Simulation summary

Formula, System, Functional, Remark, Result
amorphous Si₂N₂O, substitutional Tl impurity at the Si site, HSE06, this method missed its lab check in oxides; a learned potential made the glass; often inside a band, σ[ε_vert(-1→-2) − E_VBM] over sites 0.55 eV
amorphous Al₂O₃, O self-interstitial, HSE06, this method missed its lab check; a learned potential made the glass; only 3 of 6 sites gave a value, σ[ε_vert(-2→-1) − E_VBM] over sites 0.02 eV